First-principles data

## HgAl₄As₄Se (R3m)
rSCAN results
remark: doubtful: it includes the strain energy of another functional's geometry
formation energy: -0.57 eV atom⁻¹

## Ag₂SeI₄ (I4/m)
r2SCAN+D3(BJ)-ATM results
formation energy: -0.33 eV atom⁻¹

## Sr2NiCuSb2 (P-6m2)
HISS+SOC results
calculated bandgap: 0.00 eV

## BiInO₃ (bismuth indium oxide) (R3c)
GW (G₀W₀@r2SCAN) results
calculated minimum direct energy gap: 4.431 eV

## La-Ni-Zn compound La₂NiZn (Amm2)
PBEsol results
remark: without LO-TO splitting
maximum zone-center phonon frequency (no LO-TO splitting): 182 cm^-1

## Ca-Y-Mg compound Ca₂YMg₃ (P4/mmm)
PBEsol results
remark: doubtful
unscreened plasma frequency along c: 3.429 eV

## Pb₂FeO₂F₂ (I4/mmm)
PBEsol results
lowest ω_opt(Γ) (< 0 if imaginary): 52.70 cm^-1

## Ba₂MgAlBO₆ (R3m)
PBEsol results
remark: doubtful: the cell and its end members may not have kept one structure
Ba₂MgB₂O₆–Ba₂MgAl₂O₆ mixing energy (R3̄m endmembers as reference): 14.41 meV per atom